magnesium acetylide (space group No. 136), Ru incorporated on the Mg sublattice, 25% Ru; PBEsol+DMFT; largest long-lived d-shell local moment in the paramagnetic state: 0.550 μ_B; max. d-shell μ_inst: 1.511 μ_B
cesium silver bromide Cs₅AgBr₄ (space group No. 139); hybrid DFT (HSE06); computed band gap E_g: 1.99 eV
Al3N2P (space group Cm), Si substituting for Al (site 5 of 6), 1 in 36; hybrid DFT (HSE06) (remark: doubtful: the cell isn't fully relaxed); computed largest energy gap near the Fermi level: 0.714 eV; computed energy gap between occupied and unoccupied states: 0.000 eV
intermetallic BaMg₄In₈ (space group No. 12), neutral In on the Mg site (site 1 of 2), 26-atom cell, from the pure elements; DFT-PBEsol; defect formation enthalpy ΔH_f: 0.26 eV
chromium aluminum carbide (space group No. 166), Ga incorporated on the Al sublattice, 1 in 7; DFT-PBEsol; electronic density of states near the Fermi level (within about 0.4 eV): 0.866 states/eV per atom; cell spin magnetic moment: 9.287 μ_B; maximum local spin moment: 0.628 μ_B
TiTa2VSi8 (space group C2), neutral Si vacancy (next to 4 Si, 2 Ta, 1 Ti and 1 V), 36-atom cell, from the pure elements; r2SCAN+SOC (remark: doubtful: it includes the strain energy of another functional's geometry); defect formation enthalpy ΔH_f: 0.09 eV
OsO2Cl2 (space group I4/mmm), sheet, 2 layers; HSE06+D3(BJ); computed band gap E_g: 0.00 eV
tantalum selenide Ta₂Se (space group No. 129), As incorporated on the Ta sublattice (14-fold site), 1 in 16; HSE06+D3(BJ); electronic density of states near the Fermi level (within about 0.4 eV): 0.405 states/eV per atom
MnNi2 (space group I41/amd); MEAM (force field); wavenumber of the lowest-lying optical phonon at the Brillouin zone centre (negative if imaginary): 94.49 cm^-1
intermetallic Ba₂Sr₇ (space group No. 164), (101̄1)-oriented surface, 10.5 Å film; WC (remark: doubtful: it includes the strain energy of another functional's geometry); surface energy per unit area: 0.66 J/m^2
intermetallic Hf₃MoRu₂ (space group No. 123); DFT-PBEsol (remark: without LO-TO splitting); ω_max(Γ): 220 cm^-1
CuSe2Cl (space group P21/c); r2SCAN-L; computed band gap E_g: 0.65 eV [measured: optical gap = 1.6 eV (single crystal, 298 K, spectral reflectance)]
Cs₂Cd₂SPo₂ (space group No. 12); HISS; effective mass of electrons: 0.19 m₀
cubic Laves phase lanthanum dialuminide, Ga incorporated on the Al sublattice, 1 in 16; DFT (r2SCAN); substitution energy: -0.17 eV
intermetallic Hf₃Pd₂In₃ (space group No. 189), (101̄0)-oriented surface, 12.9 Å film; AM05 (remark: doubtful: it includes the strain energy of another functional's geometry); surface energy per unit area: 1.91 J/m^2
lead telluride PbTe₂ (space group No. 140), (100)-oriented surface, 10.3 Å film; DFT-PBEsol; electronic density of states near the Fermi level (within about 0.2 eV): 0.147 states/eV per atom